Calculated properties

With DFT (r2SCAN), we obtain for Mn₄GaC₂As (P6̄m2) (remark: doubtful: it includes the strain energy of another functional's geometry) a formation energy of -0.09 eV/atom.